First-principles data

Crystal & System & Functional & Remark & Result \\
\hline
a-In–Ga–Zn–O with cation ratio In:Ga:Zn = 10:1:1 & In atom (bonded to 5 O; 2.14 Å from the defect) at an O vacancy (charge +2; the missing O was bonded to 4 In; nearest metals In at 2.1 Å, In at 2.4 Å, In at 2.6 Å, In at 2.6 Å and Zn at 3.4 Å) & LAK on r2SCAN geometries & such values missed their lab check, which had only other elements; a learned potential made the glass & quadrupole coupling C_Q of ¹¹⁵In 189 MHz \\
a-In–Ga–Zn–O with cation ratio In:Ga:Zn = 4:2:3 & In atom (bonded to 6 O; 2.90 Å from the defect) at an O vacancy holding two H (charge +2; as one H on metal and a hydroxyl; the missing O was bonded to 2 In and 2 Ga; nearest metals Ga at 1.8 Å, Ga at 2.2 Å, In at 2.4 Å, In at 2.5 Å and Zn at 3.5 Å) & HSE06 on r2SCAN geometries & such values missed their lab check, which had only other elements; a learned potential made the glass; the sign means little, as η is near 1 & quadrupole coupling C_Q of ¹¹⁵In -192 MHz \\
amorphous In-Zn-O with In:Zn = 1:3 & In atom (bonded to 6 O at 2.15 to 2.26 Å), defect-free, quenched sample 3 & r2SCAN with semicore states & such values missed their lab check, which had only other elements; a learned potential made the glass & quadrupole coupling C_Q of ¹¹⁵In 132 MHz \\
amorphous InGaZnO4 (cooled at 3 K/ps) & In atom (bonded to 6 O; to 5 O without the defect; 2.66 Å from the defect) at interstitial H (charge +1; as a hydroxyl; nearest metals Zn at 2.3 Å, In at 2.7 Å, In at 2.7 Å, In at 2.8 Å and Zn at 3.0 Å) & HSE06 on r2SCAN geometries & such values missed their lab check, which had only other elements; a learned potential made the glass & quadrupole coupling C_Q of ¹¹⁵In 180 MHz \\
amorphous In-Ga-O with In:Ga = 1:1 & In atom (bonded to 5 O and 1 H; to 6 O without the defect; 1.96 Å from the defect) at interstitial H (charge -1; as H on metal; nearest metals In at 1.9 Å, In at 2.0 Å, Ga at 2.6 Å, In at 2.9 Å and Ga at 3.4 Å) & LAK on r2SCAN geometries & such values missed their lab check, which had only other elements; a learned potential made the glass; usually not the lowest form at this charge; includes a lasting rearrangement of the glass & quadrupole coupling C_Q of ¹¹⁵In 135 MHz \\
amorphous In-Zn-O with In:Zn = 1:2 & In atom (bonded to 6 O; 3.58 Å from the defect) at an O vacancy holding one H (charge +1; as H on metal; the missing O was bonded to 1 In and 2 Zn; nearest metals Zn at 1.9 Å, In at 2.0 Å, Zn at 2.0 Å, In at 3.2 Å and Zn at 3.3 Å) & r2SCAN meta-GGA & such values missed their lab check, which had only other elements; a learned potential made the glass & quadrupole coupling C_Q of ¹¹⁵In 130 MHz; field-gradient asymmetry η 0.41 \\
amorphous In-Ga-O with In:Ga = 2:1 & In atom (bonded to 5 O; to 6 O without the defect; 3.62 Å from the defect) at an O vacancy (charge 0; the missing O was bonded to 1 In and 2 Ga; nearest metals Ga at 2.0 Å, In at 2.1 Å, Ga at 2.3 Å, In at 2.4 Å and In at 3.2 Å) & r2SCAN meta-GGA & such values missed their lab check, which had only other elements; a learned potential made the glass & quadrupole coupling C_Q of ¹¹⁵In 308 MHz; field-gradient asymmetry η 0.22 \\
amorphous In-Zn-O with In:Zn = 2:1 & In atom (bonded to 6 O; 2.86 Å from the defect) at interstitial H (charge -1; as a hydroxyl; nearest metals Zn at 2.3 Å, Zn at 2.5 Å, In at 2.7 Å, In at 2.9 Å and In at 2.9 Å) & LAK on r2SCAN geometries & such values missed their lab check, which had only other elements; a learned potential made the glass; it may ionize in a larger cell; metals trap two of the electrons, and in HSE06 such forms are almost never as stable as charge +1; includes a lasting rearrangement of the glass & quadrupole coupling C_Q of ¹¹⁵In -176 MHz \\
amorphous In-Ga-Zn oxide (In:Ga:Zn = 2:1:1) & In atom (bonded to 5 O at 2.03 to 2.34 Å), defect-free, quenched sample 6 & HSE06 on r2SCAN geometries & such values missed their lab check, which had only other elements; a learned potential made the glass & quadrupole coupling C_Q of ¹¹⁵In -359 MHz \\
amorphous In-Ga-Zn oxide (In:Ga:Zn = 4:1:1) & In atom (bonded to 6 O at 2.10 to 2.28 Å), defect-free, quenched sample 4 & HSE06 on r2SCAN geometries & such values missed their lab check, which had only other elements; a learned potential made the glass & quadrupole coupling C_Q of ¹¹⁵In -203 MHz \\
amorphous In-Zn-O with In:Zn = 1:1 & In atom (bonded to 5 O; 3.34 Å from the defect) at interstitial H (charge -1; as a hydroxyl; nearest metals In at 2.3 Å, In at 2.7 Å, Zn at 2.8 Å, In at 2.8 Å and Zn at 3.0 Å) & HSE06 on r2SCAN geometries & such values missed their lab check, which had only other elements; a learned potential made the glass; it may ionize in a larger cell; metals trap two of the electrons, and in HSE06 such forms are almost never as stable as charge +1; includes a lasting rearrangement of the glass & quadrupole coupling C_Q of ¹¹⁵In 234 MHz \\
a-In–Ga–Zn–O with cation ratio In:Ga:Zn = 2:1:2 & In atom (bonded to 5 O; to 6 O without the defect; 2.44 Å from the defect) at an O vacancy (charge 0; the missing O was bonded to 3 In and 1 Ga; nearest metals Ga at 1.6 Å, In at 1.9 Å, In at 2.4 Å, In at 2.4 Å and Ga at 3.5 Å) & r2SCAN meta-GGA & such values missed their lab check, which had only other elements; a learned potential made the glass & quadrupole coupling C_Q of ¹¹⁵In 114 MHz; field-gradient asymmetry η 0.64 \\
a-In–Ga–Zn–O with cation ratio In:Ga:Zn = 1:1:2 & In atom (bonded to 5 O; 2.65 Å from the defect) at interstitial H (charge +1; as a hydroxyl; nearest metals In at 2.5 Å, In at 2.6 Å, Zn at 2.7 Å, In at 2.8 Å and Zn at 2.8 Å) & LAK on r2SCAN geometries & such values missed their lab check, which had only other elements; a learned potential made the glass & quadrupole coupling C_Q of ¹¹⁵In -332 MHz \\
amorphous In2O3 & In atom (bonded to 6 O at 2.13 to 2.29 Å) (the higher in coupling of 2 such), defect-free, quenched sample 4 & r2SCAN with semicore states & such values missed their lab check, which had only other elements; a learned potential made the glass & quadrupole coupling C_Q of ¹¹⁵In 213 MHz \\
a-In–Ga–Zn–O with cation ratio In:Ga:Zn = 1:2:1 & In atom (bonded to 5 O at 2.05 to 2.24 Å), defect-free, quenched sample 2 & HSE06 on r2SCAN geometries & such values missed their lab check, which had only other elements; a learned potential made the glass & quadrupole coupling C_Q of ¹¹⁵In 274 MHz \\
a-In–Ga–Zn–O with cation ratio In:Ga:Zn = 5:1:3 & In atom (neighbours O at 2.16, 2.18, 2.22, 2.23, 2.46 and 2.53 Å; H at 1.78 Å; nearest metal Zn at 2.97 Å; 1.78 Å from the defect) at interstitial H (charge -1; as H on metal; nearest metals In at 1.8 Å, In at 2.1 Å, Zn at 2.3 Å, In at 3.2 Å and In at 3.3 Å) & r2SCAN meta-GGA & such values missed their lab check, which had only other elements; a learned potential made the glass; usually not the lowest form at this charge; includes a lasting rearrangement of the glass & quadrupole coupling C_Q of ¹¹⁵In -267 MHz; field-gradient asymmetry η 0.83 \\
a-In–Ga–Zn–O with cation ratio In:Ga:Zn = 2:1:3 & In atom (bonded to 6 O at 2.09 to 2.36 Å), defect-free, quenched sample 1 & r2SCAN with semicore states & such values missed their lab check, which had only other elements; a learned potential made the glass; the sign means little, as η is near 1 & quadrupole coupling C_Q of ¹¹⁵In -185 MHz \\
a-In–Ga–Zn–O with cation ratio In:Ga:Zn = 5:1:6 & In atom (bonded to 5 O; 3.00 Å from the defect) at interstitial H (charge +1; as a hydroxyl; nearest metals Zn at 2.5 Å, Zn at 2.6 Å, In at 2.7 Å, In at 3.0 Å and Zn at 3.3 Å) & LAK on r2SCAN geometries & such values missed their lab check, which had only other elements; a learned potential made the glass & quadrupole coupling C_Q of ¹¹⁵In 354 MHz \\
amorphous In-Zn-O with In:Zn = 5:1 & In atom (bonded to 5 O; 2.43 Å from the defect) at an O vacancy holding one H (charge -1; as H on metal; the missing O was bonded to 3 In; nearest metals In at 1.9 Å, In at 2.0 Å, In at 2.4 Å, In at 2.7 Å and Zn at 4.0 Å) & LAK on r2SCAN geometries & such values missed their lab check, which had only other elements; a learned potential made the glass; the structure isn't a minimum in HSE06; it may ionize in a larger cell; metals trap two of the electrons, and in HSE06 such forms are almost never as stable as charge +1 & quadrupole coupling C_Q of ¹¹⁵In 255 MHz \\
amorphous In-Ga-O with In:Ga = 1:2 & In atom (bonded to 6 O; 2.96 Å from the defect) at interstitial H (charge -1; as H on metal; nearest metals Ga at 1.5 Å, In at 3.0 Å, In at 3.0 Å, Ga at 3.1 Å and Ga at 3.2 Å) & LAK on r2SCAN geometries & such values missed their lab check, which had only other elements; a learned potential made the glass; usually not the lowest form at this charge & quadrupole coupling C_Q of ¹¹⁵In 201 MHz \\
a-In–Ga–Zn–O with cation ratio In:Ga:Zn = 3:1:2 & In atom (bonded to 6 O; 2.64 Å from the defect) at interstitial H (charge -1; as a hydroxyl; nearest metals Zn at 2.3 Å, Zn at 2.5 Å, In at 2.6 Å, In at 2.6 Å and In at 2.9 Å) & LAK on r2SCAN geometries & such values missed their lab check, which had only other elements; a learned potential made the glass; it may ionize in a larger cell; metals trap two of the electrons, and in HSE06 such forms are almost never as stable as charge +1 & quadrupole coupling C_Q of ¹¹⁵In 132 MHz \\
a-In–Ga–Zn–O with cation ratio In:Ga:Zn = 1:3:2 & In atom (bonded to 6 O; 3.71 Å from the defect) at an O vacancy (charge 0; the missing O was bonded to 1 In and 3 Ga; nearest metals Ga at 1.4 Å, Ga at 1.5 Å, Ga at 2.4 Å, In at 2.4 Å and Ga at 3.2 Å) & HSE06 on r2SCAN geometries & such values missed their lab check, which had only other elements; a learned potential made the glass & quadrupole coupling C_Q of ¹¹⁵In 191 MHz \\
a-In–Ga–Zn–O with cation ratio In:Ga:Zn = 3:1:1 & In atom (bonded to 5 O at 2.06 to 2.19 Å), defect-free, quenched sample 1 & r2SCAN with semicore states & such values missed their lab check, which had only other elements; a learned potential made the glass; the sign means little, as η is near 1 & quadrupole coupling C_Q of ¹¹⁵In -121 MHz \\